DFT results

Within LDA, Ga3N2P (space group P3m1) is found to have a theoretical band gap of 0.00 eV.